Calculated properties

According to HSE, NiAs-type TiS (-2.4% biaxial strain parallel to (10-10), zero out-of-plane strain) has an average Fermi velocity of 3.523 10⁵ m/s, a ΔE vs. the undeformed cell of 20.44 meV atom⁻¹ and a mean in-plane stress (negative in compression) of -10.24 GPa.
At the GGA-PBEsol level, Ni2AuIn (P4/mmm) (on the lattice of Pd2AuIn) (remark: doubtful) shows an average Fermi velocity of 2.531 10⁵ m/s.